Calculated properties

Task: estimate the optB88-vdW//r²SCAN+rVV10 result for an inhibitor layer of bis(dimethylamino)dimethylsilane (bound by SiMe2(NMe2)2 + H* → SiC4H12N* + C2H7N) on amorphous SiO2 with 4.1 OH per nm² (1.45 nm² cell) (remark: r2SCAN+rVV10 missed its lab check on layers' densities and losses; one patch of a glass that a learned potential made; the slab has a lower form).
Answer: saturation coverage, until sites run out or further molecules gain over 0.7 eV less than the first 2.1 molecules per nm²

Task: estimate the r²SCAN+rVV10 result for an inhibitor layer of butyl(dimethylamino)dimethylsilane (bound by SiMe2(nBu)(NMe2) → SiC8H20N* + ½ H2) on clean Cu(111) (1.48 nm² of surface per supercell) (remark: this method missed its lab check on layers' densities and losses).
Answer: saturation coverage, until sites run out or further molecules gain over 0.5 eV less than the first 1.3 molecules per nm²

Task: estimate the ωB97M-V//r²SCAN+rVV10 result for an inhibitor layer of octylphosphonic acid (bound by OctPO3H2 → OctPO3H2*) on amorphous Al2O3 with 7.2 OH per nm² (1.11 nm² cell) (remark: r2SCAN+rVV10 missed its lab check on layers' densities and losses; one patch of a glass that a learned potential made; some protons have moved; the slab has a lower form).
Answer: saturation coverage, until sites run out or further molecules gain over 0.8 eV less than the first 4.5 molecules per nm²